Computed values

We ran PBEsol on the (110) surface of zinc-blende CdSe [F-43m] (12.9 Å film) and found that its electron affinity χ is 4.58 eV. Measurements on CdSe (hexagonal, P63mc) find an electron affinity of 4.95 eV. We ran PBE on a (100)-oriented orthorhombic In2AsSb surface [Pmn2_1] (6.8 Å slab) and found that its electron affinity χ is 4.31 eV. We ran LDA on a (11-20)-oriented wurtzite GaAs surface [P6_3mc] (12.2 Å slab) and found that its electron affinity χ is 4.38 eV. Experiment gives GaAs (cubic, F-43m) an electron affinity of 4.07 eV. When the (100) surface of GaAl4Sb5 [Imm2] (6.5 Å film) is calculated with r2SCAN, the electron affinity χ is 4.81 eV. We ran HSE06@PBE on a freestanding sheet of 4H-SnSe2 (N = 3 layers) (remark: doubtful) and found that its electron affinity χ is 5.22 eV. When SnSe2 (P-3m1) is measured, the electron affinity is 5.18 eV (n-type). We ran LDA on a freestanding sheet of monoclinic SnSSe [Cm] (N = 2 layers) (remark: doubtful) and found that its electron affinity χ is 5.45 eV. We ran PBE+D3 on a (11-20)-oriented hexagonal Ba2Ag2PBi surface [P-6m2] (9.4 Å slab) and found that its electron affinity χ is 2.95 eV. We ran optB88-vdW on a (001)-oriented NaCl-type TlBr surface (6.8 Å slab) and found that its electron affinity χ is 2.54 eV.